DFT results

formula  system  functional  remark  attacked-Y Bader charge [e]  net atomic charge of the leaving O from Bader analysis [e]
amorphous phase of Y2O3  reaction Y-O + H2O → Y-OH + H-O of one molecule with one Y-O bond, at one 2.32 Å bond picked for a low transition state, with the attacked Y bonded to 6 O, and the leaving O to 3 Y at angles of 96° and 131° to the bond, before the molecule comes  r2SCAN+rVV10  a learned potential made the glass  2.19  -1.45
amorphous phase of Y2Si2O7  reaction Y-O + HF → Y-F + H-O of one molecule with one Y-O bond, at one 2.26 Å bond picked for a low transition state and for a low product, with the attacked Y bonded to 8 O, and the leaving O to 1 Si and 2 Y at angles of 98° and 141° to the bond, before the molecule comes  r2SCAN+rVV10  a learned potential made the glass  2.32  -1.56